DFT results

1. diamond cubic Si (Fd-3m), tin–copper defect pair (Sn_Si–Cu_i), total magnetic moment 0 μB for q = +1 and 1 μB for q = 0: DD-r²SCAN + one-dimensional multiphonon theory with HSE06 coupling (remark: from an extrapolated curve; other routes probably dominate; such values missed their lab check badly, and real capture can be far faster) direct multiphonon capture cross-section at 300 K (electron capture at charge +1) 9.6e-17 cm²
2. alpha-GaN, tantalum interstitial defect (Ta_i), total magnetic moment 0 μB for q = +5 and 1 μB for q = +4: HSE06 + one-dimensional multiphonon theory (remark: the same atoms are lower as another defect; an unsure charge correction; from an extrapolated curve; other routes probably dominate; such values missed their lab check badly, and real capture can be far faster) direct multiphonon capture cross-section at 300 K (electron capture at charge +5) 8.1e-23 cm², direct multiphonon capture cross-section at 150 K (electron capture at charge +5) 3.5e-24 cm², direct multiphonon capture cross-section at 450 K (electron capture at charge +5) 1.8e-21 cm², direct multiphonon capture coefficient at 300 K (electron capture at charge +5) 2.1e-15 cm³/s, activation energy of the capture cross-section near 300 K (electron capture at charge +5) 0.17 eV
3. alpha-quartz SiO2 (P3221), sulfur–lithium defect pair (S_O–Li_i), total magnetic moment 0 μB for q = +1 and 1 μB for q = 0: HISS + one-dimensional multiphonon theory with HSE06 coupling (remark: one charge is never the lowest (negative U); the pair isn't bound at some charges; one vibration describes it poorly; from an extrapolated curve; other routes probably dominate; such values missed their lab check badly, and real capture can be far faster) direct multiphonon capture cross-section at 300 K (electron capture at charge +1) 1e-24 cm²
4. zincblende GaAs, vacancy–hydrogen defect pair (V_As–H_i), M_tot = 0 μ_B at q = +2, M_tot = 1 μ_B at q = +1, metastable state at q = +1: DD-r²SCAN + one-dimensional multiphonon theory with HSE06 coupling (remark: one charge is never the lowest (negative U); from an extrapolated curve; such values missed their lab check badly, and real capture can be far faster) direct multiphonon capture cross-section at 300 K (hole capture at charge +1) 6.3e-16 cm²
5. 3C-SiC (F-43m), antisite silicon on the carbon sublattice (SiC), total magnetic moment 1 μB for q = +1 and 0 μB for q = 0: r²SCAN + one-dimensional multiphonon theory with HSE06 coupling (remark: from an extrapolated curve; such values missed their lab check badly, and real capture can be far faster) direct multiphonon capture cross-section at 300 K (hole capture at charge 0) 1.4e-14 cm²